Simulation summary

| crystal | space group | functional | reflectance at 450 nm [%] | reflectance at 550 nm [%] | reflectance at 633 nm [%] | reflectance at 650 nm [%] |
|---|---|---|---|---|---|---|
| Hf₂Ni₁₂P₇ | P6̄ | r²SCAN | 41 | 46 | 47 | 48 |
| Ta₄Nb₃Zn | P4/mmm | r²SCAN | 48 | 56 | 61 | 62 |
| CaYIrAg | P4mm | r²SCAN | 41 | 55 | 61 | 62 |
| Mg₄IrPt₃ | P4/mmm | r²SCAN | 61 | 68 | 70 | 70 |
| CaLaAgZn | F-43m | r²SCAN | 40 | 59 | 52 | 52 |
| Sr₂MgAu₄Zn₃ | P4̄m2 | r²SCAN | 70 | 75 | 71 | 72 |
| BaScP | P4/nmm | r²SCAN+rVV10 | 24 | 27 | 24 | 22 |
| Zr₂Pd₂Al | P4/mbm | r²SCAN | 55 | 54 | 56 | 57 |
| CsScCl₃ | P6₃/mmc | r²SCAN+rVV10 | 6 | 6 | 17 | 22 |
| LaAu4Zn2 | I4/mmm | r²SCAN | 57 | 57 | 61 | 62 |
| GdB₁₂ | Fm3̄m | r²SCAN | 41 | 33 | 30 | 29 |
| CuAg₅ | C2/m | r²SCAN | 69 | 88 | 96 | 96 |